DFT results

We ran r2SCAN on Na$_{3}$BaCa$_{3}$ (0001) in P$\bar{6}$m2, No. 187 and found that its surface energy is 0.3 J m-2.
We ran r2SCAN+rVV10 on alpha-NbO2 in I41/a and found that its mass per unit volume is 5.92 g cm⁻³, its E$_{hull}$ (compound itself excluded from the hull) is -37 meV per atom and its E$_{coh}$ is 6.99 eV/atom. In experiments on it, the density is 5.9 g/cm³ (tetragonal, theoretical density) and the cohesive energy is 6.9272 eV per atom (tetragonal, 0 K).
We ran r2SCAN+rVV10 on YWB4 in Pbam and found that its largest principal effective mass of holes is 2.55 m_e, its energy separation between the highest and second-highest valence bands at the VBM k-point is 0.00 eV, its closest approach in energy of the top valence band to the next lower band around the VBM is 0.00 eV and its energy separation between the VBM and the opposite-spin valence band edge is 0.00 eV.
When Al$_{6}$Sb$_{4}$Te$_{3}$ in Cc, No. 9 is calculated with r2SCAN+rVV10, the bulk modulus is 42 GPa.
We ran r2SCAN+rVV10 on Sc$_{4}$Se$_{3}$S$_{2}$ (201) in C2/m, No. 12 and found that its surface energy is 0.7 J m-2.
When Na$_{2}$Cd$_{3}$HfO$_{6}$ in Fddd, No. 70 is calculated with HSE06, the calculated E$_{g}$ is 2.6 eV.
We ran r2SCAN on VTcN$_{4}$H$_{4}$ in Pmma, No. 51 and found that its bulk modulus is 66 GPa.
When TlPb2InSe4 in C2/m is calculated with r2SCAN, the static dielectric constant κ is 41.